Calculated properties

## Np1 O1 Se1 (P4/nmm, No. 129), +2.4% strain applied along the [100] axis
HSE results
remark: doubtful: the cells may be in different spin or electronic states, so their differences needn't come from the stated change
largest spin moment on one atom: 3.100 μB

## O4 Sn1 V1 (I4_1md, No. 109), uudd state
PBEsol+U results
largest spin moment on one atom: 0.976 μB
energy relative to the parallel start: 0.985 meV per V atom

## Cl2 F2 Ru1 (Cmmm, No. 65)
GGA-PBEsol results
remark: not the ground state
largest spin moment on one atom: 1.526 μB

## Mg1 Nd1 O1 P1 (R-3m, No. 166)
r²SCAN results
largest spin moment on one atom: 2.675 μB

## Li1 O6 Ru1 Y2 (C2/m, No. 12)
HSE results
largest spin moment on one atom: 2.165 μB

## Cl12 Ni1 Ta2 (P-1, No. 2), -1.2% strain applied along the [100] axis
DFT-LDA results
largest spin moment on one atom: 1.346 μB

## MnS2 (P63mc), -3.6% biaxial strain in the (0001) plane
HSE results
largest spin moment on one atom: 3.271 μB
experiment: unstrained MnS2 (pyrite, Pa-3): ordered moment = 5 μB (for Mn)

## rambergite (MnS), up-down-up-down spin configuration
HSE12s results
largest spin moment on one atom: 4.526 μB
experiment: MnS (wurtzite, P63mc): ordered moment = 5 μB (for Mn)

## C12H11Cl3CoN6 (P-1, No. 2), at p = 3 GPa
OFR2 results
largest spin moment on one atom: 2.453 μB

## Pt2 S1 Se5 V1 (P3m1, No. 156), ferromagnetic order
HSE results
remark: doubtful: the run may have ended in a false, metastable or unconverged electronic or spin state
largest spin moment on one atom: 1.499 μB

## Cd1 Pr1 Se3 Tl1 (Cmcm, No. 63)
HSE results
largest spin moment on one atom: 2.000 μB

## Gd4PdO7 (C2/m)
r²SCAN results
largest spin moment on one atom: 6.749 μB